Simulation summary

single O vacancy in the near-interface region of an amorphous Al2O3/(-201)-oriented β-Ga2O3 structure, 3.7 Å into the amorphous Al2O3 from interface 1, at a site bonded to 3 Al, Fermi level at the VBM of β-Ga2O3, against O2 molecules / HSE06 (remark: one site in one model; a lower structure may be missing; not checked against measurements) / formation energy (charge +2) -1.70 eV
transition state for diffusion of O into the TiN(100) surface, the most weakly bound atom of an adsorbed layer of 5.6 O atoms/nm² (4 per cell), with the others left on the surface, between its most stable site up to 2.15 Å deep and that 2.15 to 4.3 Å deep / rev-vdW-DF2 (remark: the saddle leads to a state with a displaced host atom) / vibrational frequency of O in the fixed host (lower of two modes across the path) 305 cm⁻¹ / vibrational frequency of O in the fixed host (higher of two modes across the path) 567 cm⁻¹
Si dangling bond back-bonded to two O atoms and one Si atom near the SiO2/Si0.75Ge0.25(110) interface (Si0.75Ge0.25 strained to Si), 1.4 Å into the amorphous SiO2 from interface 1, total charge 0, reaction: Si• + NH3 → Si-NH2 + H / r2SCAN+rVV10 (remark: one path at one site in one model; the bonds that change differ from those named; the released atom ends up bonded, not free; only one step of a longer route, starting from an intermediate; not checked against measurements) / reverse barrier 0.58 eV
amorphous Ga-Zn oxide (Ga:Zn = 1:2), Ga atom (with a share of the trapped electrons; neighbours O at 1.89, 2.01 and 2.04 Å; nearest metal Zn at 2.61 Å; 1.65 Å from the defect) at an O vacancy holding one H (charge -1; as H on metal; the missing O was bonded to 1 Ga and 3 Zn; nearest metals Ga at 1.7 Å, Zn at 1.9 Å, Zn at 2.1 Å, Zn at 2.3 Å and Ga at 3.5 Å) / HSE06 on r2SCAN geometries (remark: such values missed their lab check; a learned potential made the glass; metals trap two of the electrons, and in HSE06 such forms are almost never as stable as charge +1) / quadrupole coupling C_Q of ⁷¹Ga -28.2 MHz / field-gradient asymmetry η 0.69
amorphous Ga-Zn-O with Ga:Zn = 1:5, O atom (bonded to 3 Zn; 2.80 Å from the defect) at an O vacancy holding two H (charge 0; as two H on metals; the missing O was bonded to 1 Ga and 3 Zn; nearest metals Zn at 1.6 Å, Ga at 2.0 Å, Zn at 2.2 Å, Zn at 2.3 Å and Ga at 3.3 Å) / r2SCAN (remark: not checked against measurements; a learned potential made the glass; with the core hole its sign may differ) / initial-state O 1s binding-energy shift (relative to its element's mean in the defect-free film) -0.30 eV / initial-state O 1s binding-energy shift (relative to the same atom without the defect) -0.11 eV
amorphous multicomponent oxide with In, Ga and Zn cations in a mole ratio of 5:1:6, O atom (neighbours Zn at 2.03 Å (which has 4 O), In at 2.10 Å (5 O), In at 2.11 Å (6 O), In at 2.17 Å (6 O); 3.94 Å from the defect) at an O vacancy with one H 2.7 Å away (charge -1; as H on metal; the missing O was bonded to 1 In and 3 Zn; the metals nearest to the vacant site are Zn at 1.6 Å, Zn at 1.8 Å, In at 2.0 Å, Zn at 2.2 Å and Zn at 3.1 Å) / r2SCAN (remark: not checked against measurements; a learned potential made the glass; it may ionize in a larger cell; metals trap two of the electrons, and in HSE06 such forms are almost never as stable as charge +1; without the cell's charged background, about 0.2 eV higher per unit of positive charge; with the core hole its sign may differ) / initial-state O 1s binding-energy shift (relative to its element's mean in the defect-free film) -0.20 eV / initial-state O 1s binding-energy shift (relative to the same atom without the defect) -0.61 eV
0.25 ML O(fcc)/Ir(111)-(2×2), C atom (bonded to O and Co, and to Ir of the surface; one of 2 alike) of intact adsorbed dicobalt hexacarbonyl tert-butylacetylene, coverage 0.98 per nm² / r2SCAN ΔSCF on r2SCAN+rVV10 geometries (remark: not checked against measurements; at best metastable, as a reacted form is lower) / core-level C 1s binding-energy shift (relative to C bonded to O and Co in gaseous CCTBA, a mean over 6 such atoms, after adding the adsorbate-free surface's work function) -1.83 eV / initial-state part of the C 1s shift (relative to C bonded to O and Co in gaseous CCTBA, a mean over 6 such atoms, after adding the adsorbate-free surface's work function) 0.87 eV / final-state (screening) part of the C 1s shift (relative to C bonded to O and Co in gaseous CCTBA, a mean over 6 such atoms, after adding the adsorbate-free surface's work function) -2.70 eV
adsorbate-free Pd(111), Cl atom (bonded to Hf, and to Pd of the surface; one of 3 alike) of intact adsorbed HfCl4, coverage 0.95 per nm² / r2SCAN ΔSCF on r2SCAN+rVV10 geometries (remark: not checked against measurements) / core-level Cl 2p3/2 binding-energy shift (relative to Cl bonded to Hf in gaseous HfCl4, after adding the adsorbate-free surface's work function) -2.60 eV / initial-state part of the Cl 2p3/2 shift (relative to Cl bonded to Hf in gaseous HfCl4, after adding the adsorbate-free surface's work function) 0.26 eV / final-state (screening) part of the Cl 2p3/2 shift (relative to Cl bonded to Hf in gaseous HfCl4, after adding the adsorbate-free surface's work function) -2.86 eV
pristine p(2×2)-reconstructed Ge(100) with buckled dimers, C atom (in CH3O; bonded to 3 H and O) of the adsorbed product of the step MeOH → OMe* + H* (MeOH dissociates at a bond to H), coverage 0.78 per nm² / r2SCAN ΔSCF on r2SCAN+rVV10 geometries (remark: the product may have lower forms) / core-level C 1s binding energy (from the vacuum level of the adsorbate-free surface, calibrated to one measured line) 290.62 eV
amorphous multicomponent oxide with In, Ga and Zn cations in a mole ratio of 4:1:1, O atom (bonded to 4 In; 3.55 Å from the defect) at an O vacancy (charge 0; the missing O was bonded to 4 In; nearest metals In at 1.9 Å, In at 2.2 Å, In at 2.3 Å, In at 2.7 Å and In at 3.9 Å) / r2SCAN (remark: such values missed their lab check; a learned potential made the glass) / quadrupole coupling C_Q of ¹⁷O 2.60 MHz / field-gradient asymmetry η 0.86
R-type BN bilayer whose stacking order changes from Ab Bc to Ab Ca as one layer slides over the other, under a vertical pressure of 4 GPa, sites lettered from the bottom, anions in capitals / rev-vdW-DF2 (remark: not checked against measurements; this method probably binds layers somewhat too strongly) / sliding barrier 8.98 meV per unit cell / sliding barrier per area 1.648 meV/Å²
Si vacancy decorated with 3 H atoms near the interface of Si4O5N2 on Si(001), 1.0 Å into the Si from interface 1 / HSE06 (remark: one site in one model; a nearby site is lower; a lower state of another sort isn't counted; not checked against measurements) / binding energy (positive if bound) relative to 3 free H atoms (charge -1 before and after) 8.93 eV
hydroxylated monoclinic (-111) HfO2 with surface densities of 2.3 × 10¹⁴ cm⁻² terminal OH, 2.3 × 10¹⁴ cm⁻² bridging OH and 2.3 × 10¹⁴ cm⁻² H2O, surface O atom (bonded to H and Hf; accepting an H bond from N; level with the adsorbate-free surface's top heavy atom) beside reacted Zr(NMe2)4 (turned into C8H26N4Zr (with H2 from the slab, on O)), coverage 0.76 per nm² / HSE06 ΔSCF on r2SCAN+rVV10 geometries (remark: its lab check passed, but had no case like this; other products may be lower) / core-level O 1s binding energy (from the vacuum level of the adsorbate-free surface, calibrated to one measured line) 535.48 eV / core-level O 1s binding-energy shift (relative to the substrate's own line) 0.75 eV
AlH3(N(CH3)3) adsorbed on Al-terminated γ-TiAl(110) precovered with 3.7 CH3CH(CH3)O per nm², 1.37 nm² cell / r2SCAN+rVV10//rev-vdW-DF2 (remark: the same calculation in rev-vdW-DF2 missed its lab check on clean surfaces; the layer rearranges into a higher form than its reference, and a lower one may exist; it may split as it lands; the search may have missed a lower arrangement of the layer; the slab's lower magnetic state isn't used) / adsorption energy (negative if bound) -0.95 eV / change in adsorption energy from the clean surface (positive if weaker) 1.21 eV
amorphous In-Ga-Zn oxide (In:Ga:Zn = 5:1:3), O atom (bonded to 3 In; 3.56 Å from the defect) at an O vacancy holding one H (charge -1; as H on metal; the missing O was bonded to 2 In and 2 Zn; nearest metals In at 1.7 Å, In at 2.0 Å, Zn at 2.3 Å, Zn at 2.9 Å and Ga at 3.6 Å) / HSE06 on r2SCAN geometries (remark: such values missed their lab check; a learned potential made the glass; it may ionize in a larger cell; metals trap two of the electrons, and in HSE06 such forms are almost never as stable as charge +1) / quadrupole coupling C_Q of ¹⁷O 4.73 MHz
Sn–N bond scission by HCl(aq) in the Sn(OH)3-NHSn(OH)3 cluster model of an oxidized Sn nitride surface, 3 further explicit waters, etchant at 1 mol/L, its parts already together, a path on which the metal first binds the new group / ωB97M-V/SMD//B3LYP-D4 (remark: this method missed its lab check; includes the metal's uptake of water; the metal may hold too few waters; forms with a further bridge, which can be much lower, were left out) / electronic energy of the intermediate relative to the separated reactants (with the bond whole and a new group other than water on the metal) -226.5 kJ/mol / electronic energy of the product complex relative to the separated reactants -238.7 kJ/mol
cleavage by H3PO4 in water of the Si-O bond linking Si(CH2Cl)(CH3)2 and OSiH3 in a cluster model of a silylated oxide or low-k film, 3 further explicit waters, etchant at 1 mol/L, direct path with no adduct / ωB97M-V/C-PCM//B3LYP-D4 (remark: this method missed its lab check) / Gibbs energy of the reactant complex relative to the separated reactants (25 °C) 33.4 kJ/mol / Gibbs energy of the transition state relative to the separated reactants (Si-O forms, Si-O breaks and 3 H transfers, 25 °C) 107.4 kJ/mol / Gibbs energy of the product complex relative to the separated reactants (25 °C) 19.1 kJ/mol
InGaZnO4 (amorphous, surface OH: 6.9 nm⁻²), band of the antisymmetric C-H stretch of CH3 bonded to Ga (4 modes per cell) at the reacting site before the step O-GaMe2* + H2O → O-GaMe(OH)* + CH4 (earlier: GaMe3 binds at O-H and loses Me as CH4), 1.2 nm² cell / PBEsol (remark: such values missed their lab check in r2SCAN+rVV10; one small patch, and a learned potential made the glass; noisy force constants) / harmonic wavenumber (intensity-weighted mean) 3042 cm-1
α-cristobalite SiO2(101) with 2.4 OSiMe3 and 2.4 OH per nm², C atom (in a molecule with no bond to the surface; bonded to 3 H and N; one of 6 alike) of intact adsorbed HfCp(NMe2)3, coverage 0.61 per nm² / HSE06 ΔSCF on r2SCAN+rVV10 geometries (remark: not checked against measurements; one of several forms of this termination) / core-level C 1s binding-energy shift (relative to C bonded to 3 H and N in gaseous HfCp(NMe2)3) -0.74 eV
IrAl (Pm-3m), free-standing 2.44 nm diameter [100] nanowire, 104 atoms per repeat, as Al52Ir52 / r2SCAN / density of states at the Fermi level 0.219 states/(eV atom)
Si(110), with one H on each top Si atom, etch step (*Si)(*SiH)2Si(OCH3) + HCl(g) → (*Si)(*SiH)SiCl(OCH3) + *SiH2 (HCl breaking the Si-Si chain bond), 1.25 nm² cell / RPBE//r2SCAN+rVV10 (remark: not checked against measurements) / adsorption energy before reaction (negative if bound) 0.12 eV / reaction energy (from the separated reactants to the product) 1.06 eV
wurtzite ZnO, Cu_Zn-Al_Zn complex, charge 0, C1 symmetry, local vibrational mode: the highest of 7, mainly a stretch of O-Al / PBEsol at r2SCAN's lattice (remark: its lab check passed, but had no case like this; the structure may be metastable in r2SCAN) / harmonic wavenumber 732 cm-1
ZrHfO4 (Pc, No. 7), Y_Zr center, polar orthorhombic phase, Hf and Zr in alternate (001) planes, charge +1, spin 1, about C1 symmetry, nucleus: O with 2 Zr at 2.07 to 2.15 Å and 1 Hf at 2.16 Å, 2.58 Å from the atom with the most spin / PBEsol on HSE06 geometries (remark: a lower, rearranged state exists) / isotropic ¹⁷O hyperfine coupling a -4.88 MHz / axial ¹⁷O hyperfine coupling b (A∥ = a + 2b) -9.60 MHz / net spin on the atom (in its Voronoi cell) 0.140 electrons
EtOH adsorbed on hydroxylated MgO(111), with 13.1 bridging OH per nm², coverage 1.09 per nm², intact / HSE06-D3//r2SCAN+rVV10 (remark: not checked against measurements) / adsorption energy (negative if bound) -0.67 eV